Calculated properties

Mo(110)-(2×1)-O (0.5 ML, threefold hollow sites) after adsorption of 3.6 F atoms/nm², 1.12 nm² slab cell by r²SCAN+rVV10 (remark: from a provisional projection) => mean ICOHP of the intact back bonds to Mo, O before the modification (surface Mo bonded to 1 F of the added atoms) -2.37 eV, mean ICOHP of the intact back bonds to Mo, O after the modification (surface Mo bonded to 1 F of the added atoms) -2.30 eV